First-principles data

monoclinic Na2GeO3 (C2/m) by r2SCANh → energy of formation -1.89 eV/atom
cubic VTi2Si (Fm-3m) by GGA-PBE → energy of formation -0.36 eV/atom
tetragonal Fe2CoO2F4 (P42/mnm) by r2SCAN meta-GGA → energy of formation -2.12 eV/atom
Ni3Mn2F10 (C2/m) by GGA-PBE → energy of formation -1.92 eV/atom
trigonal Cu2NaS2 (P-3m1) by r2SCAN meta-GGA → energy of formation -0.64 eV/atom
hexagonal Co3Ta2Si (P63/mmc) by r2SCAN meta-GGA → energy of formation -0.40 eV/atom
triclinic EuB8O7N4 (P1) by r2SCAN meta-GGA → energy of formation -2.17 eV/atom
triclinic BeY2SrO5 (P-1) by r2SCAN meta-GGA → energy of formation -3.42 eV/atom
PbFCl-type BaIF by HSE06 hybrid DFT → energy of formation -3.08 eV/atom
trigonal Mn2GeO6 (P-31m) by r2SCAN meta-GGA → energy of formation -1.87 eV/atom
LiCuCr2O6 (R3) by r2SCAN meta-GGA → energy of formation -1.79 eV/atom
cubic PtRb2 (Fm-3m) by r2SCAN+rVV10 → energy of formation 0.04 eV/atom